r²SCAN gives monoclinic intermetallic ScMg5 (#12) an ω_p of 4.59 eV, a Fermi-surface rms average of v_F of 5.93 ×10⁵ m/s, a ρ_0λ product of 14.7 ×10⁻¹⁶ Ω m², a minimum plasma frequency of 4.10 eV, a Drude plasma energy (maximum over directions) of 4.96 eV and an electrical resistivity times electron mean free path (ρ·λ) for transport along the best axis of 12.7 ×10⁻¹⁶ Ω m².
r²SCAN gives Sc2MgAg (Fm-3m) a λ_dip (reflectance) of 700 nm and a minimum reflectance of the dip of 40 %.
r2SCAN+U gives monoclinic CoW(PO4)2 (#11) a Co-site μ_spin magnitude (incl. SOC) of 2.57 Bohr magnetons and a W-site μ_spin magnitude (incl. SOC) of 0.94 Bohr magnetons.
r²SCAN predicts that Hf5Ru6Ga (Immm) has a distance between the nearest hafnium and ruthenium atoms of 2.69 angstrom and a distance between the nearest ruthenium and gallium atoms of 2.77 angstrom.
r²SCAN predicts that orthorhombic intermetallic TaFeRuPt (#47) has an elastic constant C44 of 157 GPa, an elastic constant C55 of 145 GPa and an elastic constant C66 of 155 GPa.
r2SCAN+rVV10 gives BaAuSb (I41md) an average QTAIM atomic volume of Ba of 27.8 Å3, an average QTAIM atomic volume of Au of 30.7 Å3 and an average QTAIM atomic volume of Sb of 33.6 Å3.
r2SCAN+rVV10 gives monoclinic Tl2BaCeSe4 (thallium barium cerium selenide) (#10) a principal EFG component V_zz at the Ba site of -7.08 ×10²¹ V/m², a η_Q(Ba) of 0.91, a magnitude of the Ba quadrupole coupling constant of 40.4 MHz and a position of the highest-frequency peak in the barium NQR spectrum of 22.8 MHz.
r²SCAN gives monoclinic SrPd4Ge (strontium palladium germanide) (#12) a mean atomic volume of 19.0 Å^3/atom.
r2SCAN+rVV10 predicts that monoclinic KUOS2 (#11) has an electron m* (∥ b) of 11 m_0.
r²SCAN predicts that orthorhombic Fr2AmO3 (francium americium oxide) (#36) has an average electron effective mass of 9.00 m_0.
r2SCAN+U+rVV10 predicts that trigonal Cs3TlMn2Br8 (cesium thallium manganese bromide) (#164) has a distance between the nearest manganese and bromine atoms of 2.44 angstrom, a distance between the nearest thallium and bromine atoms of 3.13 angstrom and a distance between the nearest cesium and bromine atoms of 3.44 angstrom.
r2SCAN+rVV10 gives La6P5 (C2/m) a formation energy per atom of -1.66 eV per atom.
r2SCAN+U+rVV10 predicts that rhombohedral Cs2MgMnBr6 (cesium magnesium manganese bromide) (#166) has a ΔE to next VB (same spin) of 0.06 eV.
r²SCAN predicts that orthorhombic intermetallic La5RhAu2 (#55) has a mean atoms-in-molecules (AIM) charge on La of 1.13 e, a mean atoms-in-molecules (AIM) charge on Rh of -1.84 e and a mean atoms-in-molecules (AIM) charge on Au of -1.90 e.
r²SCAN predicts that tetragonal intermetallic Fe2Ni9Ir (#123) has a m(Fe) of 3.19 Bohr magnetons and a m(Ir) of 0.82 Bohr magnetons.
r²SCAN predicts that orthorhombic Y4NiGe8 (yttrium nickel germanide) (#25) has a principal EFG component V_zz at the Ni site of 1.48 ×10²¹ V/m², a η_Q(Ni) of 0.20, a magnitude of the Ni quadrupole coupling constant of 5.78 MHz and a position of the highest-frequency peak in the nickel NQR spectrum of 2.91 MHz.
r2SCAN+rVV10 gives tetragonal AuIn2Se4 (gold indium selenide) (#82) an average QTAIM atomic volume of Au of 25.9 Å3, an average QTAIM atomic volume of In of 20.8 Å3 and an average QTAIM atomic volume of Se of 30.4 Å3.
r2SCAN + spin-orbit coupling predicts that CsTl2ZnF5 (I4/mcm) has a VB spin splitting of 0.00 meV, a spin-splitting parameter α of the valence band of 0.00 eV Å, a conduction-electron spin splitting of 0.00 meV and a spin-splitting parameter α of the conduction band of 0.00 eV Å.
r2SCAN+rVV10 predicts that monoclinic MnFeSe4 (manganese iron selenide) (#12) has a mean atomic volume of 20.2 Å^3/atom.
r2SCAN+rVV10 predicts that monoclinic V2O5 (vanadium(V) oxide) (#14) has a Pugh ratio (K/G) of 1.00, a longitudinal wave speed c_L of 4.71 km s⁻¹, a S-wave velocity V_S of 3.08 km s⁻¹, an average acoustic velocity of 3.38 km s⁻¹, a Θ_D of 437 K and an amorphous limit of the lattice thermal conductivity of 1.1 W/m-K.
r2SCAN+rVV10 gives triclinic C22H24Cd2N10O12S2 (#2) a Pugh ratio (K/G) of 2.57, a longitudinal wave speed c_L of 3.16 km s⁻¹, a S-wave velocity V_S of 1.60 km s⁻¹, an average acoustic velocity of 1.79 km s⁻¹, a Θ_D of 244 K and an amorphous limit of the lattice thermal conductivity of 0.74 W/m-K.
r²SCAN gives tetragonal HfRu4Zn2Ge (hafnium ruthenium zinc germanide) (#123) a magnetic moment of 0.14 μB/atom.
r²SCAN gives tetragonal intermetallic MgRu4Sn6 (#121) an interband ε_2 at 3 eV of 19 and an interband ε_2 at 5 eV of 12.
r²SCAN gives orthorhombic intermetallic Sc6MgNi5 (#65) an ω_p of 4.43 eV, a Fermi-surface rms average of v_F of 4.35 ×10⁵ m/s, a ρ_0λ product of 11.3 ×10⁻¹⁶ Ω m², a minimum plasma frequency of 4.33 eV, a Drude plasma energy (maximum over directions) of 4.58 eV and an electrical resistivity times electron mean free path (ρ·λ) for transport along the best axis of 10.9 ×10⁻¹⁶ Ω m².